ordered WS0.5Se1.5 (Pmn21), under +3.6% shear between [100] and [010] by r2SCAN+rVV10 -> calculated band gap Eg 1.1 eV
YSc2In2N5 (R-3m), -1% uniaxial strain along [1-100] by GGA-PBEsol -> calculated band gap Eg 1.2 eV
TiRh (Pm-3m), on the lattice of MnRh by r²SCAN -> calculated band gap Eg 0.0 eV; vs lab value: unstrained TiRh (phase not stated): band gap 0 eV (a metal, no gap)
Ge2SeTe (P21/m) by HSE06@PBE -> calculated band gap Eg 0.5 eV
ordered Ge0.2Si0.8 (Cm), (100) biaxial strain, ε∥ = +1%, ε⊥ = 0 by GFN1-xTB (tight binding) -> calculated band gap Eg 0.4 eV; vs lab value: Ge0.2Si0.8 (alloy, amorphous): optical gap 1.62 eV (film, hydrogenated (a-Si1-xGex:H), glow discharge)
CoBiSbTe4, nanosheet by GGA-PBEsol -> calculated band gap Eg 0.0 eV
ordered Ge0.25Si0.75O2 (C2), +0.8% (001) biaxial strain by HSE -> calculated band gap Eg 6.9 eV
Pd3Ag3Sn2 (Pmm2), on the lattice of Ni3Ag3Sn2 by SCAN -> calculated band gap Eg 0.0 eV
HfZr2TiS8 (I-42m) by PBEsol+U -> calculated band gap Eg 0.7 eV
Sr2ZrPbO6 (P4/mmm) by HSE06@PBE -> calculated band gap Eg 3.1 eV
ordered Al0.5In0.5N (R-3m), +2.25% uniaxial deformation along [0001], cell otherwise fixed by HSE06@PBE -> calculated band gap Eg 2.9 eV; vs lab value: Al0.5In0.5N (alloy, wurtzite, P63mc): optical gap 2.56 eV (film, sputtered on sapphire, degenerate n-type 10^20-10^21 cm-3, Burstein-Moss shifted)
KCuCl3 (Pm-3m), on the lattice of KCdCl3 by revPBE+D3(BJ) -> calculated band gap Eg 0.0 eV